At the LAK on r²SCAN geometries level, ZnTe (F-43m) with a substitutional nitrogen concentration of 1.1×10²¹ cm⁻³ (6.25% of the tellurium sublattice) (neutral dopants in a periodic supercell, lattice constants fixed at the undoped r2SCAN+rVV10 values, without SOC) (remark: not checked against measurements) shows a no. of itinerant holes per dopant atom of 1.